When the fluorine-fluorine pair (F_O–F_O) in baddeleyite-type HfO₂ (lowest-energy configuration for each charge state) is calculated with DD-r2SCAN (remark: the supercell may bias an open shell's anisotropy; not checked against measurements), the dE_f/dε_∥ ((001) biaxial strain, tension positive, charge state -1, EF = E_VBM) is 27 meV/% and the dE_f/dε (uniaxial stress ∥ [100], tensile ε > 0, q = -1, EF = E_VBM) is 25 meV/%.
When a substitutional niobium impurity at the silicon site in α-quartz SiO₂ (lowest-energy configuration for each charge state) is calculated with HSE06 hybrid DFT (remark: the supercell may bias an open shell's anisotropy; not checked against measurements), the slope of the defect formation energy versus biaxial strain in the (001) plane (tensile positive) for charge state 0 is -36 meV/%, the strain derivative of the defect formation energy for uniaxial stress along [100] (tensile strain positive), charge state 0, minimum over defect orientations is -30 meV/% and the strain sensitivity of the defect formation energy under [100] uniaxial tensile stress, signed maximum over orientations (q = 0) is 5 meV/%.
We ran DD-r2SCAN on the oxygen vacancy in B1 MgO (lowest-energy configuration for each charge state) (remark: the supercell may bias an open shell's anisotropy; not checked against measurements) and found that its dE_f/dε_∥ ((001) biaxial strain, tension positive, charge state +1, EF = E_VBM) is -38 meV/% and its dE_f/dε (uniaxial stress ∥ [110], tensile ε > 0, q = +1, EF = E_VBM) is -18 meV/%.
When a substitutional cobalt impurity at the zirconium site in monoclinic ZrO₂ (lowest-energy configuration for each charge state) is calculated with HSE06 hybrid DFT (remark: the supercell may bias an open shell's anisotropy; not checked against measurements), the slope of the defect formation energy versus biaxial strain in the (001) plane (tensile positive) for charge state 0 is 95 meV/% and the slope of defect formation energy vs. axial tensile strain, uniaxial stress in the [100] direction, q = 0 is 7 meV/%.